{"formula": "SnPt3SSe7", "sg": "Pm, #6", "xc": "PBE+D3(BJ)", "electronic DOS in a window of about ±0.4 eV centered on the Fermi energy [states/eV per atom]": 0.202}
{"formula": "α-Ti", "sg": "P63/mmc, #194", "case": "(0001) surface, 6.9 Å thin film", "xc": "GGA-PBEsol", "mean nearest-neighbour distance [Å]": 2.759, "extent of the slab's atomic coordinates along the surface normal [Å]": 4.386, "minimum nearest-neighbour distance [Å]": 2.759}
{"formula": "BaMn2P2", "case": "(101) slab, roughly 11 Å in thickness, outermost P sites occupied by As", "xc": "GGA-PBEsol", "electronic DOS in a window of about ±0.2 eV centered on the Fermi energy [states/eV per atom]": 0.710, "spin polarisation near the Fermi level [%]": -36.35, "largest local spin magnetic moment μ_spin [μ_B]": 2.679}
{"formula": "GeSi4C4Sn", "sg": "P3m1, #156", "case": "B-on-C substitution (B_C) (site 1 of 4), site fraction 1/12", "xc": "PET-OMat-S (machine-learned potential)", "substitution energy E_sub [eV]": 0.21}
{"formula": "Mn2PtNi", "sg": "Pmmm, #47", "xc": "LDA", "remark": "doubtful", "electronic DOS in a window of about ±0.2 eV centered on the Fermi energy [states/eV per atom]": 1.335, "average electron speed at the Fermi level [10⁵ m/s]": 2.159, "isotropic shear modulus μ (Hill approximation) [GPa]": 157.9, "isotropic Young's modulus in the Voigt–Reuss–Hill (VRH) scheme [GPa]": 400.2, "Poisson's ratio from the Hill-averaged bulk and shear moduli": 0.267, "polycrystalline P-wave velocity [km s⁻¹]": 6.126}
{"formula": "La4CuPtO8", "sg": "Cmmm, #65", "xc": "HSE03", "net magnetic moment μ [μ_B/atom]": 0.07}
{"formula": "rock-salt PbTe", "sg": "Fm-3m", "case": "(001) surface, 16.1 Å film", "xc": "HSEsol", "theoretical min. direct gap [eV]": 1.142, "measured": "bulk PbTe (rocksalt, Fm-3m): smallest direct gap 0.32 eV (300 K)"}
{"formula": "RuO2", "sg": "P42/mnm", "case": "(001) surface, 6.2 Å film", "xc": "GGA-PBEsol", "surface energy σ [J m⁻²]": 1.97}
{"formula": "Mg2CeLa", "sg": "Fm-3m", "case": "(110) surface, 5.4 Å film", "xc": "LDA", "remark": "doubtful: it includes the strain energy of another functional's geometry", "surface energy σ [J m⁻²]": 0.84}
{"formula": "rock-salt LuBi", "xc": "GGA-PBE", "electronic DOS in a window of about ±0.2 eV centered on the Fermi energy [states/eV per atom]": 0.144}
{"formula": "Te6O11Br2", "sg": "Cmcm, #63", "case": "neutral vacant O site (Va_O) (site 1 of 4), periodic cell with 38 atoms", "xc": "HSE06@PBE", "theoretical widest DOS gap near the Fermi level E_F [eV]": 2.616, "theoretical energy separation between the highest filled and lowest empty states [eV]": 2.616}
{"formula": "AlCu", "sg": "P4/mmm, #123", "case": "(110) surface, 11.8 Å thin film", "xc": "EAM (force field)", "surface energy σ [J m⁻²]": 1.43}